DFT results

| Compound | Space group | Functional | Result |
|---|---|---|---|
| MgGa2Se2STe | P1 | DFT-PBEsol | one-third of the trace of the high-frequency dielectric tensor 7.107; n∞ (orientational average) 2.666 |
| Lu2C3N6 | R-3c | DFT-r2SCAN | one-third of the trace of the high-frequency dielectric tensor 3.631; n∞ (orientational average) 1.906; birefringence (ne − no) 0.555 |